PET-OMat-S (machine-learned potential) gives NbV3Ni8 in Immm (remark: doubtful: the cell and its end members may not have kept one structure) an energy relative to the composition-weighted average of NbNi2 and VNi2 in their I4/mmm forms of 14.05 meV atom⁻¹.